formula, system, method, remark, "removal energy at the easiest site found, with any ligands taken from the surface [eV]"
H-passivated Si(110) (one H per top Si atom) in which 4.8 H/nm² have been swapped for I, "removal of one surface atom as SiI4(g), 1.25 nm² cell", rev-vdW-DF2//r2SCAN+rVV10, not checked against measurements; an upper bound, 5.62
"tetragonal SrTiO₃(001) with SrO termination, initially bare, after uptake of 7.4 HBr/nm²", "removal of one surface atom as H2O(g), 1.21 nm² cell", r2SCAN+rVV10, "not checked against measurements; a rebuilt layer, which a real surface needn't reach; an upper bound", 1.52